Calculated properties

With rev-vdW-DF2, we obtain for AlHCl adsorbed on W(110) a nearest surface W distance from adsorbate Al of 2.60 Å, a nearest surface W distance from adsorbate H of 1.82 Å, an adsorbate Al–Cl bond length of 2.11 Å and an adsorbate Al–H bond length of 1.80 Å.